compound & space group & system & functional & remark & result \\
\hline
monoclinic HfO$_{2}$ & - & nearest-neighbor F$_{i}$–Ti$_{Hf}$ pair, charge -2, spin 1/2, about C1 symmetry, nucleus: Hf with 7 O at 2.04 to 2.25 Å, 3.47 Å from the atom with the most spin & PBEsol on HSE06 geometries & - & net spin on the atom (in its Voronoi cell) 0.007 electrons \\
bixbyite In$_{2}$O$_{3}$ & Ia$\bar{3}$ & vanadium on the In site, charge +1, spin 1/2, on the In site with 6 O at a mean 2.19 Å, about C2 symmetry, nucleus: In with 6 O at 2.13 to 2.26 Å, 3.35 Å from the atom with the most spin, mean of 2 alike & HSE06 & - & net spin on the atom (in its Voronoi cell) 0.005 electrons; net s spin on the atom (in its PAW sphere) 0.004 electrons; net p spin on the atom (in its PAW sphere) 0.002 electrons \\
α-quartz SiO$_{2}$ & - & nearest-neighbor Li$_{i}$–C$_{Si}$ pair, charge 0, spin 1/2, about C1 symmetry, nucleus: Si with 4 O at 1.61 to 1.62 Å, 2.92 Å from the atom with the most spin & PBEsol on HSE06 geometries & - & net spin on the atom (in its Voronoi cell) 0.017 electrons \\
zinc-blende Si$_{0.5}$Ge$_{0.5}$ & - & Co$_{Si}$ center, an ordered alloy, charge 0, spin 1/2, about C3v symmetry, nucleus: Ge with 4 Si at 2.39 to 2.40 Å, 6.05 Å from the atom with the most spin, mean of 3 alike & HSE06 & may be spin-contaminated & net spin on the atom (in its Voronoi cell) 0.009 electrons; net s spin on the atom (in its PAW sphere) 0.001 electrons; net p spin on the atom (in its PAW sphere) 0.004 electrons \\
diamond cubic Si & Fd$\bar{3}$m & nearest-neighbor Se$_{Si}$–Bi$_{Si}$ pair, charge 0, spin 1/2, about C3v symmetry, nucleus: Si with 4 Si at 2.35 to 2.36 Å, 3.85 Å from the atom with the most spin, mean of 3 alike & HSE06 & probably depends on the cell's size & net spin on the atom (in its Voronoi cell) 0.010 electrons; net s spin on the atom (in its PAW sphere) 0.001 electrons; net p spin on the atom (in its PAW sphere) 0.001 electrons \\
rutile SnO2 & P42/mnm & Ca on Sn's site, charge +1, spin 3/2, about Cs symmetry, nucleus: Sn with 6 O at 1.97 to 2.14 Å, 2.14 Å from the atom with the most spin & PBEsol on HSE06 geometries & the ground state is unsure; not a gapped ground state in this method & net spin on the atom (in its Voronoi cell) -0.007 electrons \\
diamond-cubic Ge & Fd-3m & Pt on Ge's site, at the measured lattice, charge +1, spin 1/2, about C3v symmetry, nucleus: Ge with 4 Ge at 2.44 to 2.46 Å, 4.05 Å from the atom with the most spin, mean of 3 alike & HSE06 & sensitive to the k-mesh & net spin on the atom (in its Voronoi cell) 0.037 electrons; net s spin on the atom (in its PAW sphere) 0.006 electrons; net p spin on the atom (in its PAW sphere) 0.017 electrons; net d spin on the atom (in its PAW sphere) 0.001 electrons \\
zinc-blende GaP & - & nearest-neighbor V$_{P}$–Si$_{Ga}$ pair, charge -1, spin 1/2, about C1 symmetry, nucleus: P with 4 Ga at 2.35 to 2.39 Å, 2.39 Å from the atom with the most spin & r²SCAN on HSE06 geometries & a lower, rearranged state exists & net spin on the atom (in its Voronoi cell) 0.059 electrons \\